| Formula | Symmetry | Case | Functional | Remark | Result |
|---|---|---|---|---|---|
| InFe2Mn | Fm-3m, cubic | - | WC | doubtful | magnetization M 0.94 μB per atom |
| Mo3N | P6322, hexagonal | at the lattice parameters of Ti3N | DFT (PBEsol) | - | near-Fermi-level density of states (DOS, window half-width ≈ 0.2 eV) 0.703 states/eV per atom |
| Hf2RhAu3 | P4mm | +0.5% uniaxial strain along [110] | DFT (r2SCAN) | - | cell volume per atom 17.8 Å^3/atom |
| Ba2H3Cl | P-3m1, trigonal | - | DFT (r2SCAN) | - | cell volume per atom 20.6 Å^3/atom |